Q: What does PBEsol on r2SCAN+rVV10 geometries give for a shorted metal-ferroelectric-metal structure of Pca2_1 Hf0.5Zr0.5O2(001) with O-terminated RuO2(100) as top and bottom electrodes (8 cation planes thick, ordered alloy, rutile RuO2 strained to fit the film, abrupt single-domain model, polarization counted from cubic fluorite, with 1/2 N added for each outermost cation at its top interface) (remark: not checked against measurements; sensitive to spin; such voltages were far off in lab checks, mostly with the wrong sign)?
A: The built-in voltage (ΦBn,top − ΦBn,bottom)/q at D = 0 is 0.60 V.